Calculated properties

Bi1 P1 Zn3 (space group Pmm2), +1.6% isotropic strain within the (001) plane by PBE → DOS within ~0.2 eV of EF 0.244 states/eV per atom, mean in-plane stress (negative in compression) 0.881 GPa